DFT results

rhombohedral indium gallium zinc oxide in R3m, no. 160, W dopant on an In site (W(In)), ordered cell, defect charge +2, 1 unpaired spin | r2SCAN | on-site IFC of W (softest axis): 20.8 eV/Å² | W self-force constant in the principal direction of intermediate stiffness: 30.9 eV/Å² | on-site spring constant k_max of tungsten in the direction of greatest stiffness: 31.1 eV/Å²